Simulation summary

Within r²SCAN, a V_Zn× center (site 1 of 2) in orthorhombic ordered Cd₀.₃₇₅Hg₀.₃₇₅Zn₀.₂₅Se in Cmm2 (32-atom cell) is found to have a mean outward relaxation of the nearest neighbours around the defect of -0.134 angstrom and a maximum host-atom displacement of 0.305 angstrom.